DFT results

[r²SCAN+rVV10] otherwise H-covered 4H-SiC(000-1), reaction BH3(g) → BH2* + H* (dissociative adsorption) at two neighbouring top atoms (bare C and bare C), 0.98 nm² cell: product-state bond length of the newly formed B–C bond = 1.53 angstrom, product-state bond length of the newly formed H–C bond = 1.10 angstrom